DFT results

Within DFT-LDA, rhombohedral Ni₄Ga₃Ge₄ in R3m, rhombohedral is found to have a bulk modulus B_0 of 138 GPa.
The (13-1) surface of Cu2SnS3 in Cc was studied in r²SCAN, where its surface formation energy equals 0.37 J m⁻².
Within r²SCAN, Th3Ir4Si4 in Immm is found to have a computed bandgap energy of 0.00 eV.
Within HSE06+D3, orthorhombic SnS in Pmn2₁, orthorhombic is found to have a computed bandgap energy of 1.08 eV. Experimentally, SnS (α, herzenbergite) has a band gap of 1.1 eV (bulk).
Within r²SCAN, RbRhGe in P4/nmm is found to have a computed bandgap energy of 0.00 eV.
Within r²SCAN, rhombohedral NaSnB₃ in R3̄m, rhombohedral is found to have an atomic volume of 15.3 Å^3/atom.
trigonal Li₂In in P3̄m1, trigonal was studied in r²SCAN, where its theoretical density equals 3.79 g/cm³, its formation energy ΔE_cp relative to the most competing phases equals 25 meV per atom, its cohesive energy of the solid equals 2.18 eV per atom and its total DOS at the Fermi energy equals 0.20 per eV per atom.
Within HSE06 with spin-orbit coupling, orthorhombic KCdF₃ in Pnma, orthorhombic is found to have an E_g,dir − E_g (HSE06+SOC) of 0.06 eV and a decrease in the HSE06 bandgap on including SOC of 0.01 eV.
Within r²SCAN, CaZrP2 in I41/amd is found to have a ΔE_f of -1.41 eV per atom.
cubic Ni₂GaSi in Fm3̄m, cubic was studied in r²SCAN, where its theoretical density equals 7.86 g/cm³, its cohesive energy of the solid equals 4.53 eV per atom and its total DOS at the Fermi energy equals 0.293 per eV per atom.
triclinic CaAsOF₅ in P1, triclinic was studied in r²SCAN, where its G equals 18 GPa and its elastic modulus (E) equals 41 GPa.
Within r²SCAN, the (110) surface of CoIrZnAl in F-43m (remark: on (110), with the saddle 0.14 eV below the gas) is found to have a r2SCAN activation energy for H₂O dissociation from the gas phase of 0.00 eV.
Within r²SCAN, hexagonal Ti₅In₂B₈ in P6̄m2, hexagonal is found to have a ΔE_f of -0.91 eV per atom.
a monoclinic TlLa₂SbO₆(011) slab in P2₁/c, monoclinic was studied in r²SCAN, where its E_vac − E_VBM (semilocal DFT) equals 4.81 eV and its semilocal electron affinity χ = E_vac − E_C equals 1.45 eV.
Within r²SCAN, triclinic GdLu₇Mo₁₂O₄₈ in P1, triclinic (remark: the magnetic order is undecided) is found to have a maximum local magnetic moment of 6.88 μB, a saturation magnetization of 0.09 T and an energy of the lowest non-ferromagnetic order relative to the ferromagnetic state of 0.0 meV per magnetic atom.
Within r²SCAN+rVV10, rhombohedral PbCd₂Br₆ in R3̄m, rhombohedral is found to have an atomic volume of 30.6 Å^3/atom.